Simulation summary

We ran r2SCAN meta-GGA on a neutral O interstitial defect in V4PdS8 [I-4m2, no. 119] (26-atom supercell, elemental reference states) and found that its defect formation energy is -2.4 eV.

When Mo3ReS6Te2 [P1, no. 1] is calculated with r²SCAN+D3(BJ), the lattice constant a is 3.230 Å, the lattice constant b is 5.639 Å and the lattice constant c is 13.40 Å.

When the (11-20) surface of TaMo2CN2 [P-6m2, no. 187] (slab thickness = 4.3 Å) is calculated with GAM, the work function is 4.0 eV.

We ran PBEsol+D3(BJ) on the (001) surface of MgH2OCl2 [Pnma, no. 62] (slab thickness = 11.3 Å) and found that its ionization potential is 5.1 eV.

When a Zn-on-Cr substitution in a sheet of CrPS3Te (1/6 substitution) is calculated with DFT (PBEsol), the electron affinity is 5.4 eV.

When a Se-on-I substitution (1-fold site) in RbC2N2I3 [Pmmn, no. 59] (1/12 substitution) is calculated with r²SCAN+rVV10, the net spin moment of the cell is 1 μB and the largest spin moment on one atom is 0.227 μB.

When a Pd-on-Pt substitution in Ta4Pt [I4/m, no. 87] (1/5 substitution) is calculated with r²SCAN+rVV10, the substitution energy is 1.0 eV.

When the (010) surface of Mg2ZrO4 [C2/m, no. 12] (slab thickness = 5.0 Å) is calculated with HSE06 hybrid DFT, the ionization potential is 4.7 eV.